{"formula": "SiO2/Si(001) (biaxial strain: 1.5%, compressive)", "case": "Si atom (bonded to 3 Si at 2.30 to 2.33 Å; 0.0 Å from the defect's centre; 1.0 Å into the Si from the interface) at a Si dangling bond (backed by three Si, a model of the Pb1 centre) (charge 0; spin moment 1 μB; 1.0 Å into the Si from the interface) in a stack", "xc": "DFT-HSE06", "remark": "one small model of the interface", "ground-state Si partial charge from intrinsic atomic orbitals [e]": -0.11}